DFT results

When V2CrH6 (Immm) (no spin) is calculated with r2SCAN meta-GGA, the atomic volume is 6 A^3/atom.

We ran r²SCAN+U on Ba2MnTaO6 (I4/mmm) and found that its ρ is 7.53 g cm⁻³.

We ran r2SCAN meta-GGA on orthorhombic CuGaO3 (Ibca) and found that its magnetization M is 0.0 Bohr magnetons per atom.

When monoclinic BiCuTiO4 (Pc) is calculated with r²SCAN+rVV10, the atomic volume is 13 A^3/atom.

When orthorhombic LiZrON (Pmmn) is calculated with r²SCAN+rVV10, the atomic volume is 11 A^3/atom.

When hexagonal TlHg3O2F3 (P6_3mc) is calculated with r²SCAN+rVV10, the atomic volume is 16 A^3/atom.

When orthorhombic AgTiO2 (Cmc2_1) is calculated with r²SCAN+U, the ρ is 6.18 g cm⁻³ and the decomposition energy (negative if stable) is 41 meV per atom.

When TiTa2N2 (R-3m) is calculated with r2SCAN meta-GGA, the ρ is 12.32 g cm⁻³, the E_coh is 7.38 eV per atom and the N(EF) is 0.415 per eV per atom.

When trigonal TiO2 (titanium(IV) oxide) (P-3m1) is calculated with r²SCAN+U, the enthalpy of formation is -3.1 eV per atom. Experimentally, TiO2 (tetragonal (γ)) has a formation enthalpy of -944 kJ/mol (298 K).

We ran r2SCAN meta-GGA on monoclinic Y2TaO5 (C2/m) and found that its atomic volume is 14 A^3/atom.

When tetragonal Mg2O (P4/nmm) is calculated with r2SCAN meta-GGA, the ρ is 2.66 g cm⁻³, the E_coh is 3.94 eV per atom and the N(EF) is 0.147 per eV per atom.

When monoclinic RhOF (P2_1/c) is calculated with r2SCAN meta-GGA, the calculated direct band gap is 0.73 eV.